{"compound": "PdNiSi2", "space_group": "P4mm", "system": "(110) surface, 4.6 Å film", "method": "DFT (PBE)", "vacuum work function [eV]": 4.75}
{"compound": "tin rhenium sulfide (SnReS4)", "space_group": "P-6m2, no. 187", "system": "neutral S vacancy (VS) (next to 3 Sn), supercell of 24 atoms", "method": "PBE+rVV10L", "electronic density of states near the Fermi level (within about 0.4 eV) [states/eV per atom]": 0.494}
{"compound": "tungsten molybdenum carbide (WMoC)", "space_group": "I-4m2, no. 119", "system": "P-for-C substitution (PC) (next to 2 Mo and 4 W), on 1 of 10 sublattice sites", "method": "DFT (PBEsol)", "electronic density of states near the Fermi level (within about 0.4 eV) [states/eV per atom]": 0.444}
{"compound": "AlB5N6", "space_group": "R3, no. 146", "system": "O-for-N substitution (ON) (site 1 of 4), on 1 of 24 sublattice sites", "method": "DFT (PBEsol)", "lattice parameter a [Å]": 4.582, "cell parameter along the c axis [Å]": 13.08, "avg. dopant–NN distance (3 neighbors) [Å]": 1.567, "change in cell volume per atom [%]": 0.566}
{"compound": "c-Si", "system": "substitutional Sb (SbSi), on 1 of 54 sublattice sites", "method": "TPSS", "remark": "doubtful: it includes the strain energy of another functional's geometry", "substitutional energy [eV]": 1.07}
{"compound": "InGaPSb(11-20)", "space_group": "R3m, no. 160", "system": "slab thickness = 6.4 Å", "method": "DFT (PBE)", "mean nearest-neighbour (NN) spacing [Å]": 2.537, "film thickness measured between the outermost atomic centers [Å]": 5.243, "minimum interatomic distance [Å]": 2.403}
{"compound": "Sr2NCl", "space_group": "R-3m, no. 166", "system": "neutral Cl vacancy (VCl), biaxially strained by +1% in the (0001) plane, supercell of 28 atoms, pure-element chemical potentials", "method": "DFT (PBEsol)", "E_f [eV]": 4.46}
{"compound": "gallium aluminum arsenide (Ga2AlAs3)", "space_group": "Imm2, no. 44", "system": "Zn-for-Ga substitution (ZnGa), on 1 of 10 sublattice sites", "method": "PBE+D3(BJ)", "remark": "doubtful: it includes the strain energy of another functional's geometry", "substitutional energy [eV]": 0.84}
{"compound": "niobium tungsten molybdenum sulfide (NbW2MoS8)", "space_group": "P-6m2, no. 187", "method": "PBE+D3(BJ)", "formation energy per atom [eV/atom]": -1.01}
{"compound": "Zr3Ge3N8", "space_group": "R3", "system": "neutral N vacancy (next to 1 Ge), 28-atom cell, from the pure elements", "method": "DFT (PBEsol)", "E_f [eV]": 2.21}
{"compound": "Fe-Al compound Fe3Al", "system": "(110) film, with a thickness of about 8 Å", "method": "DFT (PBEsol)", "electronic density of states near the Fermi level (within about 0.2 eV) [states/eV per atom]": 1.016, "DOS spin polarization near E_F [%]": -47.26, "largest atomic spin magnetic moment [μ_B]": 2.501}
{"compound": "Ag-Zn-Sn compound Ag6ZnSn", "space_group": "Pmm2, no. 25", "system": "neutral Sn vacancy (VSn), supercell of 32 atoms", "method": "DFT (PBEsol)", "mean outward displacement of first-shell atoms from the defect site [Å]": -0.056, "maximum host-atom displacement [Å]": 0.071}
{"compound": "Cd2SSe", "space_group": "P3m1", "system": "(11-20) surface, 6.4 Å film", "method": "HSE06@PBE", "ionization potential (IP) [eV]": 6.56}
{"compound": "Al2NP", "space_group": "R3m, no. 160", "method": "hybrid DFT (HSE06)", "calculated bandgap energy [eV]": 0.22}
{"compound": "BN", "system": "Al-for-B substitution (AlB) in a sheet, on 1 of 16 sublattice sites", "method": "HSE06@PBE", "remark": "doubtful", "ionization potential (IP) [eV]": 6.70}
{"compound": "Mg2SiGeO6", "space_group": "Cm, no. 8", "system": "neutral Mg vacancy (VMg) (6-fold site), supercell of 30 atoms", "method": "DFT (PBEsol)", "net μ_spin per cell [μ_B]": 2, "largest atomic spin magnetic moment [μ_B]": 0.464}
{"compound": "ruthenium tungsten oxide (RuWO5)", "space_group": "Amm2, no. 38", "system": "(010) face, slab thickness = 5.9 Å", "method": "CHGNet 0.3.0 (machine-learned potential)", "surface energy [J m⁻²]": 0.52}
{"compound": "alpha-GeTe(11-20)", "system": "slab thickness = 8.3 Å", "method": "DFT (PBE)", "remark": "doubtful: it includes the strain energy of another functional's geometry", "surface energy [J m⁻²]": 0.24}
{"compound": "tungsten tantalum telluride (WTaTe4)", "space_group": "P-6m2, no. 187", "system": "Fe-for-W substitution (FeW), on 1 of 4 sublattice sites", "method": "r²SCAN+rVV10", "electronic density of states near the Fermi level (within about 0.4 eV) [states/eV per atom]": 0.455, "DOS spin polarization near E_F [%]": 20.27, "net μ_spin per cell [μ_B]": 1.803, "largest atomic spin magnetic moment [μ_B]": 2.694}
{"compound": "1T-CrTe2", "space_group": "P-3m1", "system": "sheet, 4 layers", "method": "rev-vdW-DF2", "mean nearest-neighbour (NN) spacing [Å]": 2.684, "thickness between the outermost atoms [Å]": 21.54, "average spacing between adjacent layers [Å]": 6.121}
{"compound": "pyrite-type RuTe2", "system": "neutral Li in an interstitial position (Li(i)), supercell of 24 atoms", "method": "DFT (r2SCAN)", "maximum host-atom displacement [Å]": 0.248}
{"compound": "WMoS2Se2", "space_group": "P-6m2, no. 187", "system": "Fe-for-Mo substitution (FeMo), 11.1% Fe doping", "method": "rev-vdW-DF2", "net μ_spin per cell [μ_B]": 2.007, "largest atomic spin magnetic moment [μ_B]": 1.297}
{"compound": "titanium niobium boride (TiNbB2)", "space_group": "Amm2, no. 38", "system": "Mg-for-Ti substitution (MgTi), on 1 of 7 sublattice sites", "method": "MACE-MPA-0 (machine-learned potential)", "substitutional energy [eV]": 2.53}
{"compound": "Sb2Se3", "space_group": "Pnma, no. 62", "method": "PBE+D3(BJ)", "lattice parameter a [Å]": 11.68, "unit-cell parameter b [Å]": 3.992, "cell parameter along the c axis [Å]": 11.32, "density [g/cm³]": 6.043, "mean nearest-neighbour (NN) spacing [Å]": 2.691, "average spacing between adjacent layers [Å]": 5.840, "experiment": "a = 11.68 Å (300 K, on the paper's own axes), density 5.8 g/cm³ (orthorhombic)"}